With r2SCAN+rVV10 with HSE06 band edges, we obtain for R-3m Bi2Te3(0001) on I4/mmm Bi2O2Se(101) a valence band offset ΔE$_{v}$ (positive if lower in Bi$_{2}$O$_{2}$Se) of -0.398 eV and a conduction band offset ΔE$_{c}$ (positive if lower in Bi$_{2}$O$_{2}$Se) of -1.08 eV.